Calculated properties

When an In atom (neighbours O at 2.06, 2.06 and 2.11 Å; H at 2.32 Å; nearest metal Ga at 2.72 Å; 2.11 Å from the defect) with the most spin in its sphere at an O vacancy holding one H (charge 0; as H on metal; the missing O was bonded to 2 In and 1 Ga; nearest metals In at 2.0 Å, In at 2.1 Å, Ga at 2.2 Å, Ga at 3.4 Å and In at 3.5 Å) in amorphous InGaZnO₄ quenched at 270 K/ps is calculated with HSE06 on r²SCAN geometries (remark: not checked against measurements; a learned potential made the glass; the structure isn't a minimum in HSE06; this method's Ga and In couplings were 30 to 70% too small in two measured radicals; the isotropic part lacks core polarization; this form is never the stable one in HSE06), the isotropic hyperfine parameter a for In-115 is 3045 MHz, the smallest-magnitude principal value of the ¹¹⁵In hyperfine tensor is 2950 MHz, the principal ¹¹⁵In hyperfine coupling constant of intermediate magnitude is 2956 MHz and the principal hyperfine parameter A_ii of ¹¹⁵In (largest in magnitude) is 3228 MHz. We ran r²SCAN on an In atom (neighbours O at 2.13, 2.16, 2.19, 2.20, 2.22 and 2.53 Å; nearest metal Zn at 3.24 Å; 5.16 Å from the defect) at an O vacancy holding one H (charge 0; as H on metal; the missing O was bonded to 2 In and 1 Zn; nearest metals In at 1.9 Å, Zn at 2.0 Å, In at 2.5 Å, Ga at 3.3 Å and In at 3.5 Å) in amorphous In-Ga-Zn-O (In:Ga:Zn = 3:1:1) (remark: not checked against measurements; a learned potential made the glass; it may ionize in a larger cell; this method's Ga and In couplings were 30 to 70% too small in two measured radicals; the isotropic part lacks core polarization; this form is never the stable one in HSE06) and found that its isotropic hyperfine parameter a for In-115 is 145 MHz, its smallest-magnitude principal value of the ¹¹⁵In hyperfine tensor is 143 MHz, its principal ¹¹⁵In hyperfine coupling constant of intermediate magnitude is 143 MHz and its principal hyperfine parameter A_ii of ¹¹⁵In (largest in magnitude) is 150 MHz. We ran HSE06 on r²SCAN geometries on an In atom (neighbours O at 2.07, 2.18, 2.18, 2.20 and 2.32 Å; H at 2.00 Å; nearest metal In at 3.06 Å; 2.0 Å from the defect) at an O vacancy holding one H (charge 0; as H on metal; the missing O was bonded to 3 In; nearest metals In at 1.8 Å, In at 2.3 Å, In at 2.3 Å, Zn at 3.1 Å and In at 3.5 Å) in In-Zn-O in the amorphous phase (In:Zn at. ratio 2:1) (remark: not checked against measurements; a learned potential made the glass; it may ionize in a larger cell; this method's Ga and In couplings were 30 to 70% too small in two measured radicals; the isotropic part lacks core polarization; this form is never the stable one in HSE06) and found that its isotropic hyperfine parameter a for In-115 is 332 MHz, its smallest-magnitude principal value of the ¹¹⁵In hyperfine tensor is 308 MHz, its principal ¹¹⁵In hyperfine coupling constant of intermediate magnitude is 311 MHz and its principal hyperfine parameter A_ii of ¹¹⁵In (largest in magnitude) is 376 MHz.